{"formula": "Nb2AuC (niobium gold carbide)", "sg": "R-3m, rhombohedral", "case": "Cu_Au center, 1/7 substitution", "xc": "DFT-HSE06", "density of states N(E) averaged over approximately E_F ± 0.4 eV [states/eV per atom]": 0.414}
{"formula": "LaCo3CuC (lanthanum cobalt copper carbide)", "sg": "P6/mmm, hexagonal", "case": "P_C center, 1/6 substitution", "xc": "DFT-PBEsol", "density of states N(E) averaged over approximately E_F ± 0.4 eV [states/eV per atom]": 0.859}
{"formula": "TaMoRuCo4Rh", "sg": "Amm2, orthorhombic", "xc": "DFT-HSE06", "density of states N(E) averaged over approximately E_F ± 0.4 eV [states/eV per atom]": 0.469, "ΔE_mix vs. Amm2 TaMoRuCo5 and Amm2 TaMoRuRh5 [meV atom⁻¹]": 8.465}
{"formula": "K3TiNb2O9 (potassium titanium niobium oxide)", "sg": "P-3m1, trigonal", "xc": "r2SCAN+D3(BJ)", "density of states N(E) averaged over approximately E_F ± 0.4 eV [states/eV per atom]": 0.368}
{"formula": "Ba2MgAl3Ge4 (barium magnesium aluminum germanide)", "sg": "C222, orthorhombic", "case": "Pb_Al center (5-fold site), 1/9 substitution", "xc": "DFT-HSE06", "density of states N(E) averaged over approximately E_F ± 0.4 eV [states/eV per atom]": 0.253}
{"formula": "Cr3Si-type Nb3Si", "case": "Sn_Si center, 1/8 substitution", "xc": "OFR2", "density of states N(E) averaged over approximately E_F ± 0.4 eV [states/eV per atom]": 1.052}
{"formula": "PbSi8C", "sg": "Cm", "xc": "DFT-PBEsol", "density of states N(E) averaged over approximately E_F ± 0.4 eV [states/eV per atom]": 0.200}
{"formula": "intermetallic VCr4Al", "sg": "F-43m, cubic", "case": "Fe_Cr center, 1/16 substitution", "xc": "DFT-PBEsol", "density of states N(E) averaged over approximately E_F ± 0.4 eV [states/eV per atom]": 0.659}
{"formula": "Hf3Zr3NiBi2", "sg": "P31m", "case": "neutral Hf vacancy, 27-atom cell", "xc": "DFT-r2SCAN", "density of states N(E) averaged over approximately E_F ± 0.4 eV [states/eV per atom]": 0.741}
{"formula": "intermetallic Fe2Pd6Au", "sg": "Fmmm, orthorhombic", "case": "V_Pd× center (next to 2 Au, 2 Fe and 8 Pd), periodic cell with 27 atoms", "xc": "DFT-r2SCAN", "density of states N(E) averaged over approximately E_F ± 0.4 eV [states/eV per atom]": 0.629, "near-E_F spin polarization [%]": -52.86, "total spin moment m_s of the cell [Bohr magnetons]": 25.45, "maximum local spin moment [Bohr magnetons]": 3.507}
{"formula": "BaBi3", "sg": "C2/m", "xc": "DFT-r2SCAN", "density of states N(E) averaged over approximately E_F ± 0.4 eV [states/eV per atom]": 0.268}
{"formula": "Hf2ZrNbN4 (hafnium zirconium niobium nitride)", "sg": "P4/mmm, tetragonal", "case": "V_N× center (next to 2 Hf, 2 Nb and 2 Zr), periodic cell with 32 atoms", "xc": "DFT-PBEsol", "density of states N(E) averaged over approximately E_F ± 0.4 eV [states/eV per atom]": 0.349}